DFT results

According to r2SCAN+rVV10, wurtzite AlN with Mg on 25% of the cation sites and Zr on 25% of the cation sites (stress-free, one quasi-random Al24Mg12Zr12N48 cell, single domain) (remark: this method missed its lab check) has a piezoelectric constant d33 of 42.6 pm/V, a piezoelectric constant d31 of -15.1 pm/V, a piezoelectric constant d15 of -2.8 pm/V and a piezoelectric constant d33,f of a clamped film (along c) of 19.47 pm/V.
At the r2SCAN + Kubo-Greenwood on PBEsol geometries level, randomly placed Ir atoms on Al sites in IrAl [Pm-3m] (6.1 per 100 lattice sites, or 12% of the Al sites, atoms at rest, averaged over directions) (remark: not checked against measurements; spin-orbit coupling, which is left out, would probably raise it; a cell changed shape, which a film might not allow) shows a residual resistivity of 211 μΩ cm and a residual resistivity per defect concentration of 34 μΩ cm per % of sites.
At the DFT-r2SCAN level, an O atom (of a hydroxyl; neighbours Zn at 1.96 Å (which has 4 O), In at 2.11 Å (6 O); H at 0.985 Å; 0.98 Å from the defect) at an O vacancy holding two H (charge +2; as one H on metal and a hydroxyl; the missing O was bonded to 2 Ga and 1 Zn; nearest metals Ga at 1.7 Å, Zn at 1.9 Å, Ga at 2.5 Å, Ga at 3.1 Å and In at 3.5 Å) in non-crystalline In–Ga–Zn oxide with [In]:[Ga]:[Zn] = 1:3:2 (remark: not checked against measurements; a learned potential made the glass; without the cell's charged background, about 0.2 eV higher per unit of positive charge; with the core hole its sign may differ) shows an initial-state O 1s binding-energy shift (relative to its element's mean in the defect-free film) of 0.41 eV and an initial-state O 1s binding-energy shift (relative to the same atom without the defect) of 1.36 eV.
According to r2SCAN+rVV10, a free-standing (001) slab of polar orthorhombic (Pca21) ZrO₂ with 6 cation layers (polar axis ∥ c, 1×2 cell (53 Å²), F⁻ added on the (+) face and O→F substitution on the (−) face, 1 each per cell) (remark: not checked against measurements; includes the effect of the field from its faces' net charge) has an excess stress per face along the cell's 5.06 Å edge (positive if tensile) of -1.33 N/m, an excess stress per face perpendicular to the cell's 5.06 Å edge (positive if tensile) of 2.70 N/m and a magnitude of the shear excess stress per face along the cell's 5.06 Å edge of 1.00 N/m.
At the DFT-HSE06 level, an O vacancy with added F near the interface of SiO2 on Si0.75Ge0.25(001) strained to Si (depth in a-SiO₂ = 1.8 Å, relative to interface 1) (remark: one site in one model; its depth differs with its charge) shows a net spin moment (charge state +1) of 0.00 μB, a length of the F atom's shortest bond, to Si (charge state +1) of 1.674 Å and an intrinsic atomic orbital (IAO) charge of the F atom (charge state +1) of -0.48 e.
According to CCSD(T)//ωB97X-D3(BJ), gaseous GeCl2Br2 (name: dibromodichlorogermane) (remark: not checked against measurements) has an adiabatic ionization energy of 10.59 eV, a vertical electron affinity of 0.92 eV, an adiabatic electron affinity of 2.05 eV and an anion vertical detachment energy of 3.40 eV.
According to a collision-limit estimate on PBE0-D3(BJ), the gas-phase reaction Zr(NMe2)3(hmds) → Zr(NMe2)3 + hmds (hmds: bis(trimethylsilyl)amido) (remark: not checked against measurements) has a log10 of an upper bound on the high-pressure rate constant in s⁻¹ (200 °C) of -28.0, a log10 of an upper bound on the high-pressure rate constant in s⁻¹ (300 °C) of -19.4 and a log10 of an upper bound on the high-pressure rate constant in s⁻¹ (400 °C) of -13.4.
According to HSE06 on r2SCAN geometries, Sb dopant on the Si lattice site at the positive (interstitial) Frank partial in Si [Fd3̄m] (Burgers vector 1/3⟨111⟩, line along ⟨110⟩, fault plane (111), core structure: 5/7 ring, with every atom fourfold, one defect per 15.4 Å of line) (remark: the same calculation in r2SCAN missed its lab check) has a binding energy to the dislocation (positive if they attract, charge +1) of 0.46 eV.